We ran DD-RSH-CAM + a hydrogenic model with r2SCAN's band mass on substitutional phosphorus on the germanium site in rutile germanium(IV) oxide (remark: the host's gap may be too wide; this method missed its lab check) and found that its (+/0) thermodynamic transition level above the valence band edge is 5.21 eV and its donor ionization energy (+/0) is 0.02 eV.

We ran ωB97M-V//ωB97X-D3(BJ) on gaseous CHBr3 (name: tribromomethane) and found that its contribution of bromine 4p atomic orbitals to the molecular orbital that loses an electron on vertical ionization is 100 % and its r.m.s. radius of the orbital that loses an electron on vertical ionisation is 2.2 Å.

We ran r2SCAN on substitutional phosphorus on the gallium site in GaAs (gallium monoarsenide) (overall spin moment 1 μB when the defect charge is +1, 0 μB when it is 0, metastable arrangement when it is 0) (remark: the same atoms are lower as another defect; such values missed their lab check) and found that its Franck–Condon energy E<sub>FC</sub> in final charge state +1, from the ground-state geometry of initial charge state 0 is 0.12 eV, its Huang–Rhys factor for lattice relaxation after the charge-state change 0 → +1, evaluated in charge state +1 is 7.1, its effective phonon energy ħΩ in charge state +1, along the +1/0 configuration coordinate is 16 meV, its Franck–Condon energy E<sub>FC</sub> in final charge state 0, from the ground-state geometry of initial charge state +1 is 0.12 eV, its Huang–Rhys factor for lattice relaxation after the charge-state change +1 → 0, evaluated in charge state 0 is 6.8 and its effective phonon energy ħΩ in charge state 0, along the +1/0 configuration coordinate is 16 meV.

When an O atom (bonded to 3 Hf at 2.05 to 2.09 Å; 4.1 Å into the amorphous HfO2 from the electrode's outer plane) in a stack of a-HfO<sub>2</sub> between two TiN(001) contacts (5.2 extra O/nm²) is calculated with PBEsol ΔSCF on r2SCAN geometries (remark: atoms' shifts narrowly missed their lab check; one small model of the interface; the stack has a lower, rebuilt form; the oxide's binding energies are probably too high), the Fermi-level-referenced O 1s binding energy (calibrated with one measured line) is 530.06 eV.

When gaseous V(NMe2)2⁺ (triplet, cation of: bis(dimethylamido)vanadium) is calculated with ωB97X-D3(BJ), the stockholder (Hirshfeld) charge on V is 0.62 e, the Hirshfeld charge on each NMe2 ligand is 0.19 e, the Hirshfeld spin density on V is 2.17 and the net Hirshfeld spin per N(CH3)2 fragment is -0.08.

When Cl on O's site in amorphous In-Ga oxide (In:Ga = 2:1) is calculated with DD-PBE0 (remark: a learned potential made the glass; not checked against measurements; some sites trap no further electrons; some of its traps are shallow in r2SCAN, and may ionise in a larger cell), the site-to-site standard deviation of the +1/-1 thermodynamic transition level is 0.31 eV.

When an O atom (neighbours Ga at 1.88 Å (which has 5 O), Ga at 2.02 Å (5 O), In at 2.20 Å (6 O), In at 2.23 Å (5 O)) in In-Ga-O in the amorphous phase (In:Ga at. ratio 1:1) (melt-quench model no. 2, without defects, 1 eV smearing, energy calibration from the experimental ZnO peak position) is calculated with LAK with a full core hole on r2SCAN geometries (remark: not checked against measurements; a learned potential made the glass), the O K-edge absorption cross section at the 1st of 3 peaks is 1.13 Mb, the O K-edge absorption cross section at the 2nd of 3 peaks is 0.98 Mb and the O K-edge XAS peak height (absolute cross section, 3rd of 3 peaks) is 0.80 Mb.

When the elementary step CH<sub>3</sub>CH<sub>2</sub>CH<sub>2</sub>CH<sub>3</sub>* + * → CH<sub>3</sub>CH<sub>2</sub>CH<sub>2</sub>CH<sub>2</sub>* + H* on Ir(211) is calculated with harmonic transition-state theory on RPBE//rev-vdW-DF2, the log10 of the reverse reaction rate per site in s⁻¹ at unit coverages and 300 °C is 4.2 and the reactive sticking coefficient at 300 °C (log10) is -9.0.

We ran B3LYP-D4/C-PCM on the first transition state in the aqueous cleavage of the Ge-H bond of GeH(GeH3)2-H (a cluster model of germanium) by water (helped by ethylenediamine) (3 further explicit waters, etchant at 1 mol/L, associative path; at this point: Ge-O forms) and found that its length of the Ge–H bond to the leaving group is 1.539 Å, its imaginary frequency magnitude is 100 cm-1, its forming Ge–O bond distance is 2.347 Å and its angle between the forming bond and the leaving-group bond is 80 °.

We ran RPBE-D3//r2SCAN+rVV10 on ZrCl<sub>4</sub> on the 2×1 reconstructed Si(100) surface terminated by one F per dimer atom (associative (non-dissociative) adsorption at 0.85 nm⁻²) (remark: not checked against measurements; at best metastable, as a reacted form is lower in r2SCAN+rVV10) and found that its adsorption energy, defined as E(adsorbate/surface) − E(surface) − E(free adsorbate) is -0.25 eV.

When Ni3CdN (space group Pm-3m) (r2SCAN structure) is calculated with r2SCAN with spin–orbit coupling + Boltzmann transport with a constant mean free path (remark: not checked against measurements), the Δρ<sub>⊥</sub>/ρ<sub>0</sub> (orbital, averaged over three axes, Bλ = 100 T·nm) is 1.0 %, the Δρ<sub>⊥</sub>/ρ<sub>0</sub> (orbital, averaged over three axes, Bλ = 1000 T·nm) is 28 %, the relative resistivity change from orbital motion in a longitudinal magnetic field, averaged over three axes at Bℓ = 100 T nm is 0.36 % and the relative resistivity change from orbital motion in a longitudinal magnetic field, averaged over three axes at Bℓ = 1000 T nm is 6.6 %.

We ran RPBE//r2SCAN+rVV10 on the reaction GeH4(g) + H* → GeH3* + H2(g) (exchange with a surface group; the molecule's Ge atom gives one of its own H atoms to the leaving group, and takes the surface's) at a surface Si atom on Si(001)-(2×1)-H surface, one Ge atom located just below the surface reaction site (in-plane supercell area 2.36 nm²) (remark: not checked against measurements; a lower path may exist) and found that its energy barrier measured from the adsorbed state is 1.99 eV, its ΔE<sub>TS</sub> with reactants at infinite separation as reference is 2.16 eV, its reverse reaction barrier relative to the adsorbed product state is 2.12 eV and its energetic span δE, max(E<sub>j</sub> − E<sub>i</sub>) with state j after state i, desorption included is 2.16 eV.